DFT results

Tl2NiCl5 (I4mm) was studied in PBEsol (remark: doubtful), where its effective mass of electrons equals 1.33 m_0.